Sn4Ge4SeSTe6 in P-1, #2 was studied in SevenNet-0 (machine-learned potential), where its Hill shear modulus equals 25.18 GPa, its E$_{Hill}$ equals 63.02 GPa, its highest Γ-point phonon frequency of the simulation cell equals 152.1 cm⁻¹, its Hill-averaged Poisson ratio equals 0.251, its isotropic aggregate V$_{P}$ equals 3.563 km/s and its transverse elastic wave velocity in the polycrystal equals 2.054 km/s.

ullmannite-type IrSbSe in P213 was studied in HSE06 hybrid DFT, where its median of the optical transition energies equals 4.635 eV.

Within r2SCAN meta-GGA, triclinic MgGaAlSe$_{2}$TeS in No. 1 is found to have a heat of formation of -1.0 eV atom⁻¹.

Within DFT (PBEsol), monoclinic Sr$_{4}$As$_{2}$ClBr in No. 10 is found to have a reciprocal of the direction-averaged inverse hole effective mass of 0.556 m0, a Hill shear modulus of 18.69 GPa, an E$_{Hill}$ of 46.62 GPa, a highest Γ-point phonon frequency of the simulation cell of 175.3 cm⁻¹, a Hill-averaged Poisson ratio of 0.247 and an isotropic aggregate V$_{P}$ of 3.684 km/s.

Within HSE06 hybrid DFT, the (11$\bar{2}$0) rhombohedral Ni$_{2}$CuAl$_{4}$ surface in No. 166 (4.1 Å film) is found to have a calculated bandgap energy of 0.0 eV.

Within DFT (PBEsol), a neutral Sc-on-Hf antisite in ScHf2Co4Si4 in C2/m (33-atom cell) (remark: doubtful: it relaxed to a cell whose proportions differ from the given one's by over 8%) is found to have a DOS near E$_{F}$ (about ±0.4 eV) of 0.649 states/eV per atom.

Within r2SCAN meta-GGA, the (111) cubic Ni$_{6}$Zn$_{2}$C surface in No. 225 (8.3 Å film) is found to have an average nearest-neighbor distance of 2.001 Å, a slab thickness between the outermost nuclei of 6.509 Å and a minimum interatomic distance of 1.831 Å.

SrY2Te4 in P2/m was studied in HSE06 hybrid DFT, where its calculated max. energy gap near E$_{F}$ equals 1.408 eV and its calculated occupied-unoccupied gap equals 1.408 eV.

Within r²SCAN+SOC, the (100) tetragonal V$_{7}$Sn surface in No. 139 (10.6 Å film) is found to have a calculated bandgap energy of 0.0 eV.

Within BEEF-vdW, a niobium-on-tantalum substitution (4-fold site) in triclinic Ta$_{3}$Si in No. 1 (1 in 24) is found to have a DOS near E$_{F}$ (about ±0.4 eV) of 0.667 states/eV per atom.

Within DFT (PBEsol), the (100) tetragonal MoFePtNi surface in No. 119 (5.4 Å film) (remark: doubtful) is found to have an E$_{surf}$ of 2.9 J/m2.

Within r²SCAN+rVV10, a neutral selenium-on-sulfur antisite defect in hexagonal MoVS$_{2}$Se$_{2}$ in No. 187 (24-atom cell) (remark: doubtful: the result may have an error that comes from the set-up or the analysis) is found to have a mean radial shift ⟨Δr⟩ of the defect's first neighbours (negative if inward) of 0.037 Å.

the (100) orthorhombic Rb$_{2}$PtTe$_{2}$ surface in No. 71 (4.0 Å film) was studied in r2SCAN meta-GGA, where its average nearest-neighbor distance equals 2.859 Å, its slab thickness between the outermost nuclei equals 2.554 Å and its minimum interatomic distance equals 2.488 Å.

Within SCAN+rVV10, tetragonal Hf$_{2}$NbTe$_{2}$ in No. 139 (remark: doubtful: it includes the strain energy of another functional's geometry) is found to have a heat of formation of -0.6 eV atom⁻¹.

the (110) tetragonal Mg$_{2}$TaPt$_{3}$ surface in No. 123 (8.1 Å film) was studied in r²SCAN+SOC, where its WF equals 4.5 eV.

YHfCu4 in P4/mmm was studied in AM05, where its DOS near E$_{F}$ (about ±0.2 eV) equals 0.434 states/eV per atom.

rhombohedral Hf$_{6}$AlN in No. 148 was studied in DFT (PBEsol), where its wavenumber of the lowest-lying optical phonon at the Brillouin zone centre (negative if imaginary) equals 61.68 cm⁻¹.

Within PBEsol+DMFT, the (100) tetragonal SmRh$_{2}$B$_{2}$C surface in No. 139 (3.8 Å film) is found to have a largest long-lived d-shell local moment in the paramagnetic state of 0.055 μB, an instantaneous d-shell moment (maximum over sites) of 1.196 μB and a mass enhancement m*/m of 1.058.

Within mBEEF, the (110) cubic MgPtPdAl surface in No. 216 (13.1 Å film) is found to have a calculated bandgap energy of 0.0 eV.

Within DFT-LDA, F substituting for O in K2Pb2O3 in I213 (1 in 12) (remark: doubtful: it includes the strain energy of another functional's geometry) is found to have a ΔE$_{sub}$ of -0.6 eV.

monoclinic Nb$_{2}$AsP in No. 8 was studied in DFT (PBEsol), where its DOS near E$_{F}$ (about ±0.4 eV) equals 0.274 states/eV per atom.

Within HSE06+D3(BJ), a sheet of USeO5 in P21/m (1 layer) is found to have a calculated bandgap energy of 4.4 eV.

Ru3Te8 in R-3 was studied in WC, where its calculated occupied-unoccupied gap equals 0.000 eV.

monoclinic BiInSb$_{2}$Se$_{6}$ in No. 8 was studied in SCAN+rVV10 (remark: doubtful: it includes the strain energy of another functional's geometry), where its heat of formation equals -0.3 eV atom⁻¹.

A sheet of Zr2TiMoSe8 in C2/m (1 layer) was studied in r2SCAN meta-GGA, where its WF equals 5.4 eV.

tetragonal TaNi$_{2}$Al$_{5}$ in No. 139 was studied in DFT (PBEsol), where its V/N equals 14 Å³ per atom.

Within PBEsol+DMFT, the (100) tetragonal NiBi$_{4}$ surface in No. 125 (6.5 Å film) is found to have a largest long-lived d-shell local moment in the paramagnetic state of 0.028 μB, an instantaneous d-shell moment (maximum over sites) of 0.950 μB and a mass enhancement m*/m of 1.049.

Within M08-SO, monoclinic In$_{3}$Ga$_{4}$AlSb$_{8}$ in No. 8 is found to have a calculated max. energy gap near E$_{F}$ of 1.553 eV and a calculated occupied-unoccupied gap of 1.553 eV.

Nb3Al2C in P4132 was studied in DFT (PBEsol), where its heat of formation equals -0.5 eV atom⁻¹.

orthorhombic LaRu$_{2}$Sb$_{2}$ in No. 67 was studied in r²SCAN-L, where its DOS near E$_{F}$ (about ±0.4 eV) equals 0.647 states/eV per atom.

Within HISS, the (110) monoclinic Ca$_{3}$Zn$_{2}$Si$_{4}$ surface in No. 12 (7.7 Å film) is found to have a calculated bandgap energy of 0.0 eV.

Within N12-SX, Se substituting for F (2-fold site) in a sheet of PtOF2 (1 in 16) (remark: doubtful) is found to have an EA of 6.7 eV.